DFT results

Formula	Case	Functional	Remark	Energy of formation from the perovskites, 0.75 BaTiO3 + 0.25 LaScO3 [meV per formula unit]
perovskite BaTiO3 with 2 La for Ba and 2 Sc for Ti in 8 formula units	one quasi-random cell, stress-free	PBEsol	not checked against measurements	25.7